Calculations on the GdYGe₂ (010) surface (space group Amm2) (4.3 Å film) with PBEsol+U yield a magnetic moment per atom of 2.0 Bohr magnetons per atom.
Calculations on the (100) surface of rutile VO2 (space group P42/mnm) (4.6 Å film) with GGA-PBEsol yield a magnetic moment per atom of 0.3 Bohr magnetons per atom.
Calculations on a (110)-oriented film of FeRh (about 10 Å thick, with Mn for the outermost Fe) with GGA-PBEsol yield a magnetic moment per atom of 2.2 Bohr magnetons per atom.
Calculations on TiRu₂GeO₈ (space group Immm) with GGA-PBE yield a magnetic moment per atom of 0.2 Bohr magnetons per atom.
With PW91, we obtain for the Heusler MnRh₂Ge (110) surface (4.3 Å film) a magnetic moment per atom of 1.1 Bohr magnetons per atom.
With optB88-vdW, we obtain for a nanosheet of alpha-TiCl₃ (space group R3̄) (2 layers) a magnetic moment per atom of 0.2 Bohr magnetons per atom.
With rVV10, we obtain for a nanosheet of MnSb₂F₁₂ (space group P1̄) (2 layers) a magnetic moment per atom of 0.3 Bohr magnetons per atom.
Calculations on a (110)-oriented film of ZnO (about 9 Å thick, with Ni for the outermost Zn) with HSEsol yield a magnetic moment per atom of 0.3 Bohr magnetons per atom.
With GGA-PBEsol, we obtain for the RuCoNi (112̄0) surface (space group P3m1) (5.2 Å film) a magnetic moment per atom of 0.8 Bohr magnetons per atom.
Calculations on a (110)-oriented film of VFe (about 10 Å thick, with Co for the outermost V) with GGA-PBE (remark: doubtful) yield a magnetic moment per atom of 1.0 Bohr magnetons per atom.
Calculations on stranskiite (CuZn₂As₂O₈) with PBEsol0 yield a magnetic moment per atom of 0.1 Bohr magnetons per atom.
Calculations on the (110) surface of CrTaO4 (space group I41md) (7.0 Å film) with GGA-PBE yield a magnetic moment per atom of 0.5 Bohr magnetons per atom.
With GGA-PBEsol, we obtain for the L10 NiFe (110) surface (5.2 Å film) (remark: doubtful: the k-mesh, or the interpolation on it, may be too coarse) a magnetic moment per atom of 1.8 Bohr magnetons per atom.
Calculations on Ta2Cr3NbC6 (space group Pmmm) with DFT-LDA yield a magnetic moment per atom of 0.4 Bohr magnetons per atom.
With GGA-PBE, we obtain for the (001) surface of α-Sr2CrO4 (space group I4/mmm) (12.7 Å film) a magnetic moment per atom of 0.3 Bohr magnetons per atom.
Calculations on the Mn₃Fe₄ (0001) surface (space group R3̄m) (5.6 Å film) with r2SCAN meta-GGA yield a magnetic moment per atom of 3.1 Bohr magnetons per atom.
Calculations on the (001) surface of Co3Cu2 (space group Immm) (6.3 Å film) with vdW-DF-cx yield a magnetic moment per atom of 1.0 Bohr magnetons per atom.
With GGA-PBE, we obtain for HoN (space group Fm-3m) a magnetic moment per atom of 2.0 Bohr magnetons per atom. Experimentally, it has a saturation moment per atom of 4.6 μB (0 K).
Calculations on the (001) surface of MnP-type CrP (space group Pnma) (8.9 Å film) with GGA-PBE (remark: doubtful) yield a magnetic moment per atom of 0.4 Bohr magnetons per atom.
Calculations on the PdNi₂ (001) surface (space group C2/c) (8.4 Å film) with GGA-PBEsol yield a magnetic moment per atom of 0.6 Bohr magnetons per atom.
With r2SCAN meta-GGA, we obtain for NiAs-type MnAs a magnetic moment per atom of 1.7 Bohr magnetons per atom. Experimentally, it has a saturation moment per atom of 1.7 μB (NiAs type, 0 K).
With r2SCAN meta-GGA, we obtain for the FePtNi (112̄0) surface (space group P3m1) (5.3 Å film) a magnetic moment per atom of 1.4 Bohr magnetons per atom.
Calculations on α-Sr₂VO₄ (space group I4/mmm) with GGA-PBEsol yield a magnetic moment per atom of 0.1 Bohr magnetons per atom.
Calculations on a nanosheet of ordered CrBr₀.₅Cl₂.₅ with SCAN yield a magnetic moment per atom of 0.8 Bohr magnetons per atom.